Simulation summary

crystal; space group; case; method; remark; result
TaMoN2; Imm2; +2.4% uniaxial strain along [010], other dimensions held; DFT-PBEsol; -; "density of states within about 0.2 eV of the Fermi energy 0.414 states/eV per atom; strain energy per atom 14.12 meV per atom; applied uniaxial stress (σ > 0 for tension) 18.21 GPa"
Co2Fe3Pt; P-3m1; -; DFT (LDA); -; "density of states within about 0.2 eV of the Fermi energy 1.173 states/eV per atom; spin polarisation near the Fermi level -39.64 %; largest local magnetic moment (spin contribution) 2.502 Bohr magnetons"
IrMoSi; F-43m; -; DFT (LDA); -; density of states within about 0.2 eV of the Fermi energy 0.721 states/eV per atom
A15 Nb3Al; Pm-3n; -0.5% biaxial strain in the (110) plane; DFT-r2SCAN; -; "density of states within about 0.2 eV of the Fermi energy 1.335 states/eV per atom; mean in-plane stress σ∥ (positive = tensile) -0.084 GPa"
MoGe; P6/mmm; -; AM05; -; density of states within about 0.2 eV of the Fermi energy 0.579 states/eV per atom
GePb; F-43m; -; PBE+SOC; -; "density of states within about 0.2 eV of the Fermi energy 0.170 states/eV per atom; Fermi-surface average of vF 8.000 10⁵ m/s"
AsNbPTa; P3m1; strained +1.2% in shear between [11-20] and [0001]; DFT-PBE; -; "density of states within about 0.2 eV of the Fermi energy 0.193 states/eV per atom; strain energy per atom 1.367 meV per atom; shear component of the stress tensor 2.166 GPa"
Pt2AgCu; Fm-3m; -; WC; -; "density of states within about 0.2 eV of the Fermi energy 0.999 states/eV per atom; Fermi-surface average of vF 3.015 10⁵ m/s"
WMo3Ni4; P-6m2; on the lattice of WMo3Ru4; DFT-PBE; -; density of states within about 0.2 eV of the Fermi energy 1.142 states/eV per atom
gray antimony (Sb); -; -1% isotropic strain within the (0001) plane; PBE+D3(BJ); doubtful; density of states within about 0.2 eV of the Fermi energy 0.097 states/eV per atom
Al2CuNi; P-6m2; -; DFT-PBE; -; "density of states within about 0.2 eV of the Fermi energy 0.389 states/eV per atom; direction-averaged Drude plasma frequency 6.054 eV; ħω_p,ab 5.449 eV; c-axis Drude plasma frequency 7.111 eV; mean ρ0 × λ over crystal directions 10.38 10⁻¹⁶ Ω m²; product of resistivity and electron mean free path in the ab plane 10.59 10⁻¹⁶ Ω m²"
α-MnTe; P63/mmc; -1% uniaxial strain along [1-100]; DFT-PBE; doubtful; density of states within about 0.2 eV of the Fermi energy 0.170 states/eV per atom
ReAsF; P-6m2; at 1 GPa; PBE+D3(BJ); -; density of states within about 0.2 eV of the Fermi energy 0.673 states/eV per atom
zirconium nitride; P63/mmc; +1.5% isotropic strain within the (0001) plane; optB88-vdW; -; density of states within about 0.2 eV of the Fermi energy 0.254 states/eV per atom
C2CrTa; P4/mmm; -; DFT-PBE; -; "density of states within about 0.2 eV of the Fermi energy 0.501 states/eV per atom; Fermi-surface average of vF 3.394 10⁵ m/s; spin polarisation near the Fermi level 44.37 %; arithmetic mean of the Voigt and Reuss shear moduli 183.3 GPa; Hill Young's modulus EH 448.6 GPa; elastic stiffness constant C11 532.8 GPa"
B2 HfRu; Pm-3m; -; PW91; -; "density of states within about 0.2 eV of the Fermi energy 0.241 states/eV per atom; Fermi-surface average of vF 6.851 10⁵ m/s; arithmetic mean of the Voigt and Reuss shear moduli 95.61 GPa; Hill Young's modulus EH 247.2 GPa; elastic stiffness constant C11 374.7 GPa; elastic stiffness constant C12 111.1 GPa"
Al2Ga2Sr; Imm2; -; DFT-PBEsol; -; density of states within about 0.2 eV of the Fermi energy 0.229 states/eV per atom
Ge2HfNiSi2; F222; at 4.5 GPa; DFT-PBEsol; -; density of states within about 0.2 eV of the Fermi energy 0.553 states/eV per atom
Fe2MnNi2; I4mm; under uniaxial strain of -1% in the [001] direction; DFT-PBE; -; "density of states within about 0.2 eV of the Fermi energy 1.261 states/eV per atom; spin polarisation near the Fermi level 4.20 %; largest local magnetic moment (spin contribution) 2.339 Bohr magnetons; strain energy per atom 0.686 meV per atom; applied uniaxial stress (σ > 0 for tension) -1.800 GPa"
NbWTe4; P-6m2; -; optB88-vdW; -; density of states within about 0.2 eV of the Fermi energy 0.573 states/eV per atom
Nb2S3Se; -; sheet; DFT-PBE; -; density of states within about 0.2 eV of the Fermi energy 0.814 states/eV per atom
GeNi2Si; Pmm2; under uniaxial strain of -1% in the [100] direction; WC; -; "density of states within about 0.2 eV of the Fermi energy 0.308 states/eV per atom; Fermi-surface average of vF 5.885 10⁵ m/s"
AuMgPd6; P4/mmm; +4.5% isotropic strain within the (110) plane; vdW-DF-C09; -; density of states within about 0.2 eV of the Fermi energy 0.992 states/eV per atom
AgIn6Ni3; P3m1; -3.6% biaxial strain in (11-20), no Poisson relaxation; LAK; -; density of states within about 0.2 eV of the Fermi energy 0.226 states/eV per atom
Cu2Si; P63/mmc; at 6 GPa; DFT (LDA); -; density of states within about 0.2 eV of the Fermi energy 0.267 states/eV per atom
O4TiW; Cmmm; strained +3.38% in shear between [100] and [010]; DFT-PBEsol; -; "density of states within about 0.2 eV of the Fermi energy 0.583 states/eV per atom; strain energy per atom 1.747 meV per atom; shear component of the stress tensor 1.539 GPa"
Mo3Co3Ge2Si; P-6; -; DFT-PBEsol; -; density of states within about 0.2 eV of the Fermi energy 1.293 states/eV per atom
As2BGa; P-6m2; -; DFT-PBE; -; density of states within about 0.2 eV of the Fermi energy 0.044 states/eV per atom
Mo2NbW; P2/m; -; WC; -; "density of states within about 0.2 eV of the Fermi energy 0.471 states/eV per atom; Fermi-surface average of vF 7.197 10⁵ m/s"
S2Se2SnZr; Cm; -2.4% isotropic strain within the (100) plane; DFT (LDA); -; "density of states within about 0.2 eV of the Fermi energy 0.185 states/eV per atom; strain energy per atom 10.00 meV per atom; mean in-plane stress σ∥ (positive = tensile) -3.105 GPa"
ruthenium diboride; Pmmn; -; DFT (LDA); -; density of states within about 0.2 eV of the Fermi energy 0.218 states/eV per atom
CGeSn2; R3m; -; DFT-PBE; -; "density of states within about 0.2 eV of the Fermi energy 0.190 states/eV per atom; Fermi-surface average of vF 4.487 10⁵ m/s"